[PET-OMat-S (machine-learned potential)] NiAuAg3In (P-6m2): bulk elastic modulus = 99 GPa
[r2SCAN+SOC] Zr2AgNi3In2 (P-4m2), -1.5% uniaxial strain along [001]: electronic density of states near the Fermi level (within about 0.2 eV) = 0.636 states/eV per atom
[PBEsol+SOC] tetragonal MnNi5Ga4 (P4/mmm, no. 123): net magnetization = 0.42 μB/atom
[HSE06+D3] orthorhombic PF3 (Ama2, no. 40), +0.75% biaxial strain in the (100) plane: effective mass of electrons = 1.77 m_e
[MS2] hexagonal Mg2Sc2O5 (P6_3/mmc, no. 194): direction-averaged hole mass m_h (harmonic mean) = 1.630 m_e
[LAK] hexagonal TaC (P-62m, no. 189), -3% biaxial strain in the (10-10) plane: electronic density of states near the Fermi level (within about 0.2 eV) = 0.503 states/eV per atom
[r2SCAN meta-GGA] monoclinic MnAu3In (P2_1/m, no. 11): atomic volume = 17.9 Å3/atom
[GGA-PBEsol] monoclinic MnF3 (C2/c, no. 15), spins up-down-up-down: net magnetization = 0.00 μB/atom
[r2SCAN+SOC] tetragonal SrO2 (I4/mmm, no. 139), -2% uniaxial strain along [100]: total energy per atom referenced to zero strain = 2.664 meV/atom, axial stress under uniaxial loading (tensile positive) = -3.039 GPa
[PET-MAD-S 1.6 (machine-learned potential)] tetragonal In2PAs (P-4m2, no. 115): bulk elastic modulus = 60 GPa
[SevenNet-l3i5 (machine-learned potential)] tetragonal Sr3ZrFe2O9 (P4/mmm, no. 123) (remark: without LO-TO splitting): top zone-centre optical mode = 648 cm^-1
[r2SCAN meta-GGA] monoclinic Ni8As2P (C2/m, no. 12), -1.6% biaxial strain in the (001) plane: electronic density of states near the Fermi level (within about 0.4 eV) = 0.531 states/eV per atom, total energy per atom referenced to zero strain = 4.523 meV/atom, mean in-plane stress (negative in compression) = -4.102 GPa
[GGA-PBEsol] Ta2Nb9 (C2/m): atomic volume = 17.5 Å3/atom
[r2SCAN meta-GGA] tetragonal Rh4Co2In2BC (I4/mmm, no. 139): crystal density = 9.915 g/cm³, average nearest-neighbour interatomic distance = 2.150 angstrom, a = 5.795 angstrom, c = 7.800 angstrom, ⟨d_NN⟩ (Co site, 2-fold coordination) = 1.950 angstrom
[HSE06+D3] monoclinic Si2H2Cl4 (P2_1/c, no. 14): atomic volume = 25.2 Å3/atom
[MACE-MPA-0 (machine-learned potential)] rhombohedral Sr2CaB6O12 (R-3, no. 148) (remark: without LO-TO splitting): top zone-centre optical mode = 1486 cm^-1
[r2SCAN meta-GGA] rhombohedral WTa2Co (R-3m, no. 166): atomic volume = 15.9 Å3/atom
[r2SCAN meta-GGA] tetragonal GeMg4O5 (I4/mmm, no. 139), at 20 GPa: calculated E_gap = 0.00 eV
[rMS-RPBEl] MoCr2Ge (Ama2): calculated E_gap = 0.00 eV
[r2SCAN meta-GGA] orthorhombic Ta5NbMo6 (Immm, no. 71), -3% biaxial strain in the (100) plane: a = 4.714 angstrom, lattice parameter b = 6.248 angstrom, c = 13.23 angstrom, crystal density = 13.41 g/cm³, average nearest-neighbour interatomic distance = 2.699 angstrom, shortest Mo nearest-neighbour distance = 2.696 angstrom
[vdW-DF3-opt2] orthorhombic La2BiTe (Cmme, no. 67): formation enthalpy = -1.36 eV per atom
[r2SCAN meta-GGA] CrRh (R-3m) (remark: not the ground state; doubtful): atomic volume = 12.6 Å3/atom
[GGA-PBEsol] tetragonal TiAg (I4_1/amd, no. 141): crystal density = 7.793 g/cm³, average nearest-neighbour interatomic distance = 2.847 angstrom, a = 4.095 angstrom, c = 7.914 angstrom, minimum distance from Ag to any other atom = 2.847 angstrom
[GFN1-xTB (tight binding)] orthorhombic InAl3As3P (Amm2, no. 38): atomic volume = 22.7 Å3/atom